Calculated properties

crystal, case, functional, remark, activation barrier relative to the adsorbed state [eV], relative energy of the transition state (zero = separated reactants) [eV], "Ea,rev (from an intermediate) [eV]", "maximum uphill energy along the full pathway through desorption, from any state to any later one [eV]"
"silanol-terminated SiO2(101) in the α-cristobalite structure, αOH = 4.9 OH/nm² (single silanols only)", "reaction O-Co(C5H5)* + iPrOH → O-Co(OiPr)* + CpH (co-reactant's ligand exchange; following O-H* + CoCp2 → O-Co(C5H5)* + CpH; the grafted Co is bonded to one O and one OH of the surface), in-plane supercell area 1.63 nm²", RPBE//r²SCAN+rVV10, r2SCAN+rVV10 missed its lab check on barriers; a second program differs on some of this step's energies; the reference surface isn't in its lowest form; the reference surface relaxed to a lower form, 1.43, 1.07, 0.85, 1.43